- In8P4As3Sb (space group P3m1, #156): PET-MAD-S 1.6+D3(BJ) (machine-learned potential) second-order elastic constant C44 22.02 GPa, VRH Poisson's ratio 0.309, estimated Vickers hardness (empirical correlation) 3.977 GPa, longitudinal wave velocity of the polycrystalline aggregate 4.254 km/s, speed of sound (shear waves, polycrystal) 2.236 km/s, Debye temperature from elastic constants 247.0 K
- CsRbAuF6 (space group Cm, #8): DFT-PBEsol (remark: without LO-TO splitting) highest-frequency Γ mode without LO–TO splitting 566 cm-1